Hg substituting for Zn (next to 2 Zn) in Sr3Zn3Ga (P-1) (1 in 12) was studied in hybrid DFT (HSE06) (remark: doubtful: it includes the strain energy of another functional's geometry), where its energy of substitution equals -0.7 eV.